Simulation summary

crystal & space group & theory & result & experiment \\
\hline
Ag2HgSnTeS3 & Cm & r2SCAN meta-GGA & calculated density 5.91 g/cc; E$_{coh}$ 2.84 eV/atom & - \\
Hg$_{3}$ZrS$_{2}$Cl$_{6}$ & P2$_{1}$/c & r²SCAN+rVV10 & calculated density 5.18 g/cc; energy above the convex hull of competing phases -33 meV per atom; E$_{coh}$ 3.11 eV/atom & Hg3ZrS2Cl6 (monoclinic): density = 5.13 g/cm³ (X-ray density) \\
CdInAsS & R3m & r²SCAN+rVV10 & calculated density 5.20 g/cc; energy above the convex hull of competing phases 20 meV per atom; E$_{coh}$ 3.08 eV/atom & - \\
Sc$_{2}$S & R$\bar{3}$m & r2SCAN meta-GGA & calculated density 3.28 g/cc; energy above the convex hull of competing phases 47 meV per atom; E$_{coh}$ 5.04 eV/atom; Fermi-level density of states 0.71 per eV per atom & - \\
Mn$_{2}$TiS$_{4}$ & Cm & r2SCAN meta-GGA & calculated density 3.71 g/cc; energy above the convex hull of competing phases 45 meV per atom; E$_{coh}$ 4.52 eV/atom; Fermi-level density of states 0.12 per eV per atom & - \\
Mg$_{2}$Zn$_{3}$Sn$_{2}$ & R3m & r²SCAN+rVV10 & calculated density 5.64 g/cc; energy above the convex hull of competing phases 183 meV per atom; E$_{coh}$ 2.18 eV/atom; Fermi-level density of states 0.31 per eV per atom & - \\
Ti$_{4}$TaAl$_{3}$ & P4/mmm & r2SCAN meta-GGA & calculated density 5.73 g/cc; energy above the convex hull of competing phases 34 meV per atom; E$_{coh}$ 5.02 eV/atom; Fermi-level density of states 0.67 per eV per atom & - \\
LiC$_{6}$ & P6/mmm & r2SCAN meta-GGA & calculated density 2.22 g/cc; energy above the convex hull of competing phases 2 meV per atom; E$_{coh}$ 6.78 eV/atom; Fermi-level density of states 0.16 per eV per atom & - \\
CoIr3 & I4/mmm & DFT (PBEsol) & calculated density 20.03 g/cc; energy above the convex hull of competing phases 6 meV per atom; Fermi-level density of states 1.21 per eV per atom & - \\
La2FeAlO6 & R-3 & r²SCAN+U & calculated density 6.55 g/cc; energy above the convex hull of competing phases 21 meV per atom & - \\
AuCrTe2 & R3m & r2SCAN meta-GGA & calculated density 8.01 g/cc; energy above the convex hull of competing phases 96 meV per atom; E$_{coh}$ 3.09 eV/atom; Fermi-level density of states 0.26 per eV per atom & - \\
TiTc$_{2}$Sb & Fm$\bar{3}$m & r2SCAN meta-GGA & calculated density 9.70 g/cc; energy above the convex hull of competing phases -52 meV per atom; Fermi-level density of states 0.51 per eV per atom & - \\
Cd4MnTe5 & I-4 & r2SCAN meta-GGA & calculated density 5.50 g/cc; energy above the convex hull of competing phases 6 meV per atom; E$_{coh}$ 2.46 eV/atom & - \\
In$_{3}$PS$_{3}$ & Cm & r²SCAN+rVV10 & calculated density 4.26 g/cc; E$_{coh}$ 3.55 eV/atom & In3PS3 (cubic): density = 4.99 g/cm³ \\
Ba8Bi4O3 & C2 & r²SCAN+rVV10 & calculated density 6.22 g/cc; energy above the convex hull of competing phases 86 meV per atom; E$_{coh}$ 4.23 eV/atom; Fermi-level density of states 0.09 per eV per atom & - \\
Ti$_{2}$Zn$_{2}$Al & I4/mmm & r2SCAN meta-GGA & calculated density 5.51 g/cc; energy above the convex hull of competing phases 34 meV per atom; E$_{coh}$ 3.50 eV/atom; Fermi-level density of states 0.40 per eV per atom & - \\
TiAsTe & Immm & r²SCAN+rVV10 & calculated density 6.91 g/cc; energy above the convex hull of competing phases -11 meV per atom; E$_{coh}$ 4.27 eV/atom; Fermi-level density of states 0.11 per eV per atom & - \\
Sr$_{3}$Pd$_{2}$As$_{3}$ & Cmcm & r2SCAN meta-GGA & calculated density 5.90 g/cc; energy above the convex hull of competing phases 28 meV per atom; E$_{coh}$ 3.88 eV/atom; Fermi-level density of states 0.27 per eV per atom & - \\
Ba$_{2}$PrSbO$_{6}$ & R$\bar{3}$ & r2SCAN meta-GGA & calculated density 6.57 g/cc; energy above the convex hull of competing phases -80 meV per atom & Ba2PrSbO6 (Fm-3m): density = 6.676 g/cm³ \\
perovskite lanthanum scandate & - & r2SCAN meta-GGA & calculated density 5.78 g/cc; energy above the convex hull of competing phases -62 meV per atom; E$_{coh}$ 7.12 eV/atom & density = 5.786 g/cm³ (perovskite, from unit-cell volume) \\
Cu$_{2}$CdSiSe$_{4}$ & Pmn2$_{1}$ & r2SCAN meta-GGA & calculated density 5.41 g/cc; energy above the convex hull of competing phases -3 meV per atom; E$_{coh}$ 3.43 eV/atom & - \\
BaCu(SeO$_{3}$)$_{2}$ & C2/c & r²SCAN+U & calculated density 4.54 g/cc; energy above the convex hull of competing phases -11 meV per atom & - \\
Au$_{3}$SnP$_{7}$ & P2$_{1}$/m & r2SCAN meta-GGA & calculated density 7.19 g/cc; energy above the convex hull of competing phases -9 meV per atom; E$_{coh}$ 3.52 eV/atom & - \\
AgV$_{3}$O$_{8}$ & P2$_{1}$/m & r2SCAN meta-GGA & calculated density 4.32 g/cc; energy above the convex hull of competing phases -10 meV per atom; E$_{coh}$ 5.53 eV/atom & - \\
CuIn$_{3}$Sb$_{2}$Te$_{2}$ & P$\bar{4}$m2 & r²SCAN+rVV10 & calculated density 5.84 g/cc; energy above the convex hull of competing phases 13 meV per atom; E$_{coh}$ 3.09 eV/atom & - \\
Ru$_{3}$Sn$_{7}$ & Im$\bar{3}$m & r2SCAN meta-GGA & calculated density 9.08 g/cc; energy above the convex hull of competing phases -53 meV per atom; E$_{coh}$ 4.34 eV/atom; Fermi-level density of states 0.42 per eV per atom & - \\
Sc$_{5}$W$_{2}$C$_{7}$ & Cmmm & r2SCAN meta-GGA & calculated density 6.40 g/cc; energy above the convex hull of competing phases -48 meV per atom; E$_{coh}$ 6.96 eV/atom; Fermi-level density of states 0.20 per eV per atom & - \\
M-LiTa$_{3}$O$_{8}$ & - & r2SCAN meta-GGA & calculated density 8.18 g/cc; energy above the convex hull of competing phases -10 meV per atom; E$_{coh}$ 7.05 eV/atom & - \\
Ni$_{5}$Zn$_{2}$Ge & I4/mmm & r2SCAN meta-GGA & calculated density 9.11 g/cc; energy above the convex hull of competing phases 35 meV per atom; E$_{coh}$ 3.97 eV/atom; Fermi-level density of states 0.53 per eV per atom & - \\
MgVO$_{3}$ & Cmcm & r²SCAN+U & calculated density 2.95 g/cc; energy above the convex hull of competing phases -1 meV per atom & - \\
MgCd2ZnS4 & I-4 & r²SCAN+rVV10 & calculated density 4.03 g/cc; energy above the convex hull of competing phases 21 meV per atom; E$_{coh}$ 3.35 eV/atom & - \\
SrHgPb & P6$_{3}$mc & r²SCAN+rVV10 & calculated density 9.22 g/cc; energy above the convex hull of competing phases -40 meV per atom; E$_{coh}$ 2.53 eV/atom; Fermi-level density of states 0.11 per eV per atom & - \\